Calculated properties

Cleavage along a (111) plane doped with Cu at Co sites in CoSi2 (space group Fm-3m) (fluorite-type structure, 2.05 Cu per nm² (1 per 4 primitive surface cells), charge-neutral cell, cleaved between atomic planes 1.53 Å apart, Si-terminated on both sides) was studied in r2SCAN, where its cohesive stress at a rigid separation of 0.25 Å equals 26.2 GPa, its cohesive stress at a rigid separation of 0.45 Å equals 29.9 GPa, its cohesive stress at a rigid separation of 0.65 Å equals 27.6 GPa, its cohesive stress at a rigid separation of 0.9 Å equals 21.7 GPa, its cohesive stress at a rigid separation of 1.4 Å equals 7.79 GPa and its cohesive stress at a rigid separation of 2.2 Å equals 1.85 GPa.